[PET-OMat-S (machine-learned potential)] PtNi₃SiGe₃ (space group Pm), -3.6% isotropic strain within the (001) plane: energy relative to the unstrained cell = 24.08 meV/atom, mean in-plane stress, positive in tension = -7.561 GPa
[PET-OMat-S (machine-learned potential)] WCoGe (space group P6̄2m), -3% equibiaxial strain in (101̄0), other strain components zero: energy relative to the unstrained cell = 43.56 meV/atom, mean in-plane stress, positive in tension = -18.60 GPa
[CHGNet 0.3.0 (machine-learned potential)] V₂GaN (space group P6₃/mmc), [0001] axis strained uniaxially by +2%: energy relative to the unstrained cell = 1.171 meV/atom, uniaxial stress, positive in tension = 1.610 GPa
[GGA-PBE] MgGeN₂ (space group P3m1), [0001] axis strained uniaxially by +1.6%: energy relative to the unstrained cell = 2.130 meV/atom, uniaxial stress, positive in tension = 3.807 GPa